Au2 N1 Sr4(100) surface in I4/mmm, No. 139, t_film = 5.1 Å by PBEsol -> average DOS within approximately ±0.2 eV of the Fermi level 0.757 states/eV per atom
ZrAgZn2 in Fm-3m by r2SCAN -> average DOS within approximately ±0.2 eV of the Fermi level 0.425 states/eV per atom, Fermi velocity averaged over the Fermi surface 5.438 10⁵ m/s
Mo1 Ni2 Ru2(110) surface in I4mm, No. 107, t_film = 3.7 Å by r2SCAN -> average DOS within approximately ±0.2 eV of the Fermi level 1.354 states/eV per atom
MoPt2Ge3 in Pmc21, (010) surface, 9.3 Å film by r2SCAN -> average DOS within approximately ±0.2 eV of the Fermi level 0.511 states/eV per atom
Bi1 N1 Y2 in P4/nmm, No. 129 by HSE06 -> average DOS within approximately ±0.2 eV of the Fermi level 0.040 states/eV per atom
Ni1 Si1 Zr1(001) surface in I4/mmm, No. 139, t_film = 12.9 Å by rMS-RPBEl -> average DOS within approximately ±0.2 eV of the Fermi level 0.606 states/eV per atom
Au1 Cu3 In1(100) surface in Imma, No. 74, t_film = 8.2 Å by HSE06 -> average DOS within approximately ±0.2 eV of the Fermi level 0.257 states/eV per atom
Al5 Ti6 W1(010) surface in Cmmm, No. 65, t_film = 18.5 Å by vdW-DF2 -> average DOS within approximately ±0.2 eV of the Fermi level 1.027 states/eV per atom